DFT results

Within r²SCAN+rVV10, the (001) surface of NbWS4 (Pm) (ending in 2 S over NbW) is found to have a mean specific surface energy of 0.21 J/m², an energy per unit area to cleave the crystal of 26.4 meV Å⁻² and an isotropic part of the mean tensile surface stress of 0.0 N/m. Within DFT-r2SCAN, the (10-14) surface of Pb3(AsO4)2 (R-3m) (ending in O over 2 O, As and Pb) is found to have a lowest empty surface level below the bottom of the conduction band of 0.19 eV and a scalar surface stress ½ Tr f (positive if tensile) of 0.0 N/m.